{"formula": "Zr19C16As4", "sg": "C2/m, monoclinic", "xc": "r2SCAN meta-GGA", "net moment [μB per atom]": 0.00}
{"formula": "intermetallic ScCo7Ga16", "sg": "C2/m, monoclinic", "xc": "r2SCAN meta-GGA", "net moment [μB per atom]": 0.15}
{"formula": "intermetallic Pd3Au3Zn2Al4", "sg": "P1, triclinic", "case": "(001) face", "xc": "r2SCAN meta-GGA", "surface energy [J/m²]": 1.06}
{"formula": "In9Se8", "sg": "P-6m2", "xc": "r2SCAN+rVV10", "density [g/cm³]": 5.06, "energy above competing phases [meV/atom]": 81, "cohesive energy [eV/atom]": 3.21, "states at Fermi level [per eV per atom]": 0.25}
{"formula": "Cs2Cu2SnSe4", "sg": "Ibam", "xc": "r2SCAN+rVV10", "density [g/cm³]": 5.41, "energy above competing phases [meV/atom]": 13, "cohesive energy [eV/atom]": 3.46}
{"formula": "LiTiW3Si8N16", "sg": "R3m, rhombohedral", "case": "(0001) face", "xc": "r2SCAN meta-GGA", "surface energy [J/m²]": 0.26}
{"formula": "intermetallic Dy2Ir3Ga9", "sg": "Cmcm, orthorhombic", "xc": "r2SCAN meta-GGA", "remark": "4f moments left out", "net moment [μB per atom]": 0.00}
{"formula": "β-tricalcium dinitride", "case": "point defect V_N[0]", "xc": "r2SCAN with the RPA's correction", "energy of a vacancy of N with the RPA's correction [eV]": 2.31}
{"formula": "intermetallic CaPt3Al2", "sg": "P6/mmm, hexagonal", "xc": "r2SCAN meta-GGA", "volume [Å³ per atom]": 17.6}
{"formula": "mercury titanium sulfide HgTiS2", "sg": "R-3m, rhombohedral", "xc": "r2SCAN meta-GGA", "density [g/cm³]": 5.63, "cohesive energy [eV/atom]": 3.87, "states at Fermi level [per eV per atom]": 0.291}
{"formula": "LaSI (lanthanum sulfoiodide)", "sg": "Pmmn, orthorhombic", "case": "(001) face", "xc": "r2SCAN+rVV10", "ionization potential [eV]": 7.00}
{"formula": "lutetium palladium chloride Lu6PdCl10", "sg": "P-1, triclinic", "xc": "r2SCAN meta-GGA", "computed least direct gap [eV]": 0.96, "computed band gap with spin-orbit coupling [eV]": 0.80}